amorphous In-Ga-Zn-O (In:Ga:Zn = 2:1:2), O atom (bonded to 2 In and 1 Ga; 2.90 Å from the defect) at interstitial H (charge +1; as a hydroxyl; nearest metals In at 2.6 Å, In at 2.7 Å, Ga at 2.7 Å, In at 2.8 Å and In at 3.0 Å)
functional: HSE06 on r2SCAN geometries
remark: such values missed their lab check; a learned potential made the glass
nuclear quadrupole coupling constant C_Q of ¹⁷O: 4.89 MHz

amorphous In-Ga-Zn-O (In:Ga:Zn = 1:2:1), O atom (bonded to 2 Ga and 1 Zn; 2.82 Å from the defect) at an O vacancy holding two H (charge +2; as one H on metal and a hydroxyl; the missing O was bonded to 2 Ga and 1 Zn; nearest metals Ga at 1.6 Å, Zn at 2.7 Å, Ga at 2.8 Å, Ga at 2.8 Å and Ga at 3.1 Å)
functional: LAK on r2SCAN geometries
remark: such values missed their lab check; a learned potential made the glass
nuclear quadrupole coupling constant C_Q of ¹⁷O: 5.54 MHz

a-In-Ga-O (cation ratio In:Ga = 3:1), O atom (bonded to 3 In at 2.02 to 2.26 Å), undefected host, quenched structure no. 6
functional: r2SCAN with semicore states
remark: such values missed their lab check; a learned potential made the glass
nuclear quadrupole coupling constant C_Q of ¹⁷O: 5.32 MHz

a-In-Ga-O (cation ratio In:Ga = 1:1), O atom (bonded to 3 In and 1 Ga at 1.99 to 2.26 Å) (the lower in coupling of 2 such), undefected host, quenched structure no. 6
functional: LAK on r2SCAN geometries
remark: such values missed their lab check; a learned potential made the glass
nuclear quadrupole coupling constant C_Q of ¹⁷O: -1.78 MHz

amorphous In-Ga-Zn-O (In:Ga:Zn = 2:1:3), O atom (bonded to 2 In, 1 Ga and 1 Zn; 3.74 Å from the defect) at interstitial H (charge -1; as H on metal; nearest metals In at 1.9 Å, In at 2.0 Å, In at 3.0 Å, Zn at 3.5 Å and Zn at 3.6 Å)
functional: LAK on r2SCAN geometries
remark: such values missed their lab check; a learned potential made the glass; usually not the lowest form at this charge; includes a lasting rearrangement of the glass
nuclear quadrupole coupling constant C_Q of ¹⁷O: -1.67 MHz

amorphous Ga-Zn oxide (Ga:Zn = 2:1), O atom (bonded to 3 Ga and 1 Zn at 1.88 to 2.28 Å), defect-free, quenched sample 5
functional: LAK on r2SCAN geometries
remark: such values missed their lab check; a learned potential made the glass
nuclear quadrupole coupling constant C_Q of ¹⁷O: -3.25 MHz

glassy Ga₂O₃, O atom (bonded to 3 Ga; 2.64 Å from the defect) at interstitial H (charge +1; as a hydroxyl; nearest metals Ga at 2.3 Å, Ga at 2.3 Å, Ga at 2.5 Å, Ga at 2.5 Å and Ga at 3.1 Å)
functional: HSE06 on r2SCAN geometries
remark: such values missed their lab check; a learned potential made the glass
nuclear quadrupole coupling constant C_Q of ¹⁷O: 6.00 MHz

amorphous In-Ga-Zn oxide (In:Ga:Zn = 3:1:2), O atom (bonded to 3 In and 1 Zn; 3.19 Å from the defect) at an O vacancy with one H 3.3 Å away (charge -1; as H on metal; the missing O was bonded to 3 In and 1 Zn; the metals nearest to the vacant site are In at 1.7 Å, In at 2.1 Å, In at 2.5 Å, In at 2.7 Å and Zn at 3.7 Å)
functional: r2SCAN
remark: such values missed their lab check; a learned potential made the glass; it may ionize in a larger cell; metals trap two of the electrons, and in HSE06 such forms are almost never as stable as charge +1
nuclear quadrupole coupling constant C_Q of ¹⁷O: 2.27 MHz
asymmetry η_Q of the quadrupole coupling tensor: 0.76

a-In-Zn-O (cation ratio In:Zn = 2:1), O atom (bonded to 4 In at 2.09 to 2.28 Å), undefected host, quenched structure no. 6
functional: r2SCAN with semicore states
remark: such values missed their lab check; a learned potential made the glass
nuclear quadrupole coupling constant C_Q of ¹⁷O: -2.38 MHz

amorphous In-Ga-Zn-O (In:Ga:Zn = 5:1:3), O atom (bonded to 3 In and 1 Ga; to 2 In, 1 Ga and 1 Zn without the defect; 2.74 Å from the defect) at interstitial H (charge -1; as a hydroxyl; nearest metals Zn at 2.6 Å, In at 2.6 Å, Ga at 2.6 Å, Zn at 2.6 Å and Ga at 2.7 Å)
functional: r2SCAN
remark: such values missed their lab check; a learned potential made the glass; it may ionize in a larger cell; metals trap two of the electrons, and in HSE06 such forms are almost never as stable as charge +1; includes a lasting rearrangement of the glass
nuclear quadrupole coupling constant C_Q of ¹⁷O: 4.06 MHz
asymmetry η_Q of the quadrupole coupling tensor: 0.81

amorphous In-Ga-Zn-O (In:Ga:Zn = 1:4:1), O atom (bonded to 1 In, 1 Ga and 2 Zn; 3.88 Å from the defect) at interstitial H (charge +1; as a hydroxyl; nearest metals Ga at 2.4 Å, Zn at 2.5 Å, In at 2.6 Å, In at 2.8 Å and Zn at 3.4 Å)
functional: r2SCAN
remark: such values missed their lab check; a learned potential made the glass
nuclear quadrupole coupling constant C_Q of ¹⁷O: 4.21 MHz
asymmetry η_Q of the quadrupole coupling tensor: 0.33

a-In-Zn-O (cation ratio In:Zn = 1:2), O atom (bonded to 2 In and 2 Zn; 3.45 Å from the defect) at interstitial H (charge +1; as a hydroxyl; nearest metals Zn at 2.2 Å, In at 2.5 Å, In at 2.7 Å, Zn at 2.8 Å and Zn at 2.9 Å)
functional: HSE06 on r2SCAN geometries
remark: such values missed their lab check; a learned potential made the glass
nuclear quadrupole coupling constant C_Q of ¹⁷O: -2.57 MHz